Calculated properties

Task: estimate the DFT-r2SCAN result for Au<sub>3</sub>InPd<sub>3</sub> (R-3m) (remark: elastically unstable).
Answer: volumetric mass density 13.4 g/cm³

Task: estimate the DFT-r2SCAN result for Sr2AuZn (P21/m).
Answer: spectral reflectance R(λ) at 450 nm 49 %, spectral reflectance R(λ) at 550 nm 58 %, spectral reflectance R(λ) at 633 nm 69 % and spectral reflectance R(λ) at 650 nm 70 %

Q: What does DFT-r2SCAN give for BCoMn (Pnma)?
A: The modulus of rigidity is 129 GPa, the Young's modulus of elasticity is 320 GPa, the Poisson's ratio ν is 0.24, the volumetric mass density is 7.24 g/cm³, the bulk modulus is 201 GPa and the universal anisotropy is 0.86.

Task: estimate the DFT-r2SCAN result for Au<sub>4</sub>Ba<sub>8</sub>Ca (C2/m).
Answer: C<sub>44</sub> 7.6 GPa, C<sub>55</sub> 6.7 GPa, C<sub>66</sub> 5.5 GPa, C<sub>15</sub> 0.4 GPa, C<sub>25</sub> 2.7 GPa and C<sub>35</sub> -1.3 GPa

Task: estimate the DFT-r2SCAN result for AuSnV<sub>2</sub> (I4/mmm).
Answer: size of the spin moment per vanadium atom with spin-orbit interaction included 2.08 μB

Task: estimate the r²SCAN+rVV10 shifted to the HSE06 gap result for Au<sub>3</sub>NaSe<sub>4</sub>Zr (P-43m).
Answer: direct-transition absorption coefficient α(589 nm) 7.1 per μm and ideal PCE at 0.5 μm absorber thickness (direct transitions only) 24.6 %

Q: What does r²SCAN+rVV10 give for Ba<sub>4</sub>I<sub>4</sub>Rh (C2/m)?
A: The volume-normalized absorption cross section of a small nanosphere in water (400–700 nm) is 12 μm²/μm³ and the volume-normalized absorption cross section of a small nanosphere in water (700–1350 nm) is 3.2 μm²/μm³.

Q: What does DFT-r2SCAN give for BiPtSi (C2/m)?
A: The interband part of Im ε(ω) at a photon energy of 3 eV is 16 and the interband part of Im ε(ω) at a photon energy of 5 eV is 7.8.